* scheelite-type CaZnF₄: r2SCAN+rVV10 density 4.03 g/cc, E_hull (compound itself excluded from the hull) 14 meV per atom, cohesive energy (E_coh) 4.68 eV/atom
* Al₇As₅S₃ [Pmc2₁]: r2SCAN+rVV10 modulus of rigidity (G) 32 GPa, Young's modulus 80 GPa
* Ba₃Fe₂TiO₈ [P4/mmm]: r2SCAN+U density 6.02 g/cc, E_hull (compound itself excluded from the hull) 29 meV per atom
* Ca2Mg2ZrSi3O12 [I41/acd]: r2SCAN meta-GGA enthalpy of formation -3.26 eV/atom
* HfB2O5 [P21/c]: PBE0 V/N 8.5 A^3/atom
* TiAuAl₂ [P4/mmm]: r2SCAN meta-GGA enthalpy of formation -0.54 eV/atom
* Pt4Ga3Ge5 [P-43m]: r2SCAN meta-GGA bulk modulus B 133 GPa
* TaMo₂Ga₂B₄ [Immm], neutral Ga vacancy defect (v_{Ga}): r2SCAN meta-GGA net moment change per monovacancy (ΔM_vac) 0.00 μB